DFT results

When monoclinic Ge3Si3N8 (space group Pm, no. 6) (+1.6% biaxial strain in the (010) plane) is calculated with DFT (PBEsol), the electron effective mass m* is 0.35 m_e.
We ran DFT (PBEsol) on tetragonal ZnLa2O4 (space group I4/mmm, no. 139) (+2.25% shear strain between [110] and [001]) and found that its electron effective mass m* is 0.58 m_e.
We ran RPBE on tetragonal Ba2ZrTiO6 (space group P4/mmm, no. 123) and found that its electron effective mass m* is 0.65 m_e.
When tetragonal ZnSnO2 (space group P4/nmm, no. 129) is calculated with revPBE+D3 (remark: doubtful), the electron effective mass m* is 0.37 m_e.
We ran LDA (VWN) on rhombohedral AsSbSe2Te (space group R3m, no. 160) (remark: doubtful: the gap is so narrow that the bands may be inverted) and found that its electron effective mass m* is 0.18 m_e.
We ran DFT (r2SCAN) on monoclinic Ba2Bi2O5 (space group P2_1/c, no. 14) (+2.4% biaxial strain in the (001) plane) and found that its electron effective mass m* is 0.55 m_e.
We ran DFT (PBE) on tetragonal GeHf5N8 (space group I-4, no. 82) (-1.5% biaxial strain in the (001) plane) and found that its electron effective mass m* is 0.66 m_e.
We ran AM05 on Pb2ZrTiO6 (space group P4mm) (-3% biaxial strain in the (001) plane) and found that its electron effective mass m* is 0.84 m_e.
When tetragonal Sr3HfZr2O9 (space group P4/mmm, no. 123) is calculated with DFT (r2SCAN), the electron effective mass m* is 0.52 m_e.
When monoclinic HfZrSnGeO8 (space group Pm, no. 6) is calculated with DFT (PBEsol), the electron effective mass m* is 0.38 m_e.
We ran DFT (r2SCAN) on monoclinic InGa2Al2As5 (space group Cm, no. 8) (+2% biaxial strain in the (001) plane, other dimensions held) and found that its electron effective mass m* is 0.07 m_e.
We ran DFT (r2SCAN) on tetragonal LiBSiS4 (space group I-4, no. 82) and found that its electron effective mass m* is 0.47 m_e.
We ran DFT (PBE) on Zr2GeSiO8 (space group I-4) (+2% biaxial strain in the (100) plane, other dimensions held) (remark: doubtful) and found that its electron effective mass m* is 1.43 m_e.
When BaPbHf2O6 (space group P4/mmm) (-1.6% biaxial strain in the (001) plane) is calculated with DFT (PBE), the electron effective mass m* is 0.64 m_e.
We ran DFT (PBE) on tetragonal BaCaSn2O6 (space group P4/mmm, no. 123) and found that its electron effective mass m* is 0.17 m_e.
We ran vdW-DF-C09 on orthorhombic Al3B5N8 (space group Imm2, no. 44) (at 4.5 GPa) and found that its electron effective mass m* is 0.81 m_e.